{"formula": "wurtzite AlN", "sg": "P63mc, no. 186", "case": "W substituting for Al, charge -1, spin 2, about Cs symmetry, nucleus: N with 3 Al at 1.84 to 1.85 Å and 1 W at 2.03 Å, 2.03 Å from the atom with the most spin", "xc": "PBEsol on HSE06 geometries", "remark": "sensitive to the k-mesh", "a_iso(¹⁴N) [MHz]": 0.24, "nitrogen-14 anisotropic hyperfine parameter (A∥ − a)/2 [MHz]": -0.98, "C_Q(¹⁴N) [MHz]": 0.62, "Voronoi spin population of the atom [electrons]": 0.182}
{"formula": "otherwise hydrogen-terminated diamond(110)", "case": "reaction C2H4(g) → C2H4* (addition to dangling bonds; one C atom bonds to each site) at two top atoms that face each other across a trough (bare C and bare C), 1.07 nm² surface cell", "xc": "r²SCAN+rVV10", "C-C distance at the transition state (a bond that the reaction forms, shorter of two) [Å]": 2.47, "C-C distance at the transition state (a bond that the reaction forms, longer of two) [Å]": 2.50, "lower limit of the transition-state imaginary frequency [cm⁻¹]": 317}